Computed values

When the 119Sn Mössbauer effect in SnTaMg [P4/nmm] is calculated with r2SCAN, the isomer shift against CaSnO3 or SnO2 (Sn) is 1.73 mm/s, the quadrupole splitting (Sn) is 0.45 mm/s, the field gradient Vzz (Sn) is -5.40 ×10²¹ V/m² and the field gradient's asymmetry (Sn) is 0.00. When the 119Sn Mössbauer effect in Sn2In5Mg [Pbam] is calculated with r2SCAN, the isomer shift against CaSnO3 or SnO2 (Sn) is 2.73 mm/s, the quadrupole splitting (Sn) is -0.49 mm/s, the field gradient Vzz (Sn) is 5.42 ×10²¹ V/m² and the field gradient's asymmetry (Sn) is 0.74. When the 119Sn Mössbauer spectrum of PtSnBi3 [C2/m] is calculated with r²SCAN+rVV10, the isomer shift against CaSnO3 or SnO2 (Sn) is 2.61 mm/s, the quadrupole splitting (Sn) is -1.90 mm/s, the field gradient Vzz (Sn) is 22.9 ×10²¹ V/m² and the field gradient's asymmetry (Sn) is 0.05. When the 119Sn Mössbauer effect in Sn3La3Ca2 [P63/mcm] is calculated with r2SCAN, the isomer shift against CaSnO3 or SnO2 (Sn) is 1.86 mm/s, the quadrupole splitting (Sn) is -0.80 mm/s, the field gradient Vzz (Sn) is 9.12 ×10²¹ V/m² and the field gradient's asymmetry (Sn) is 0.59.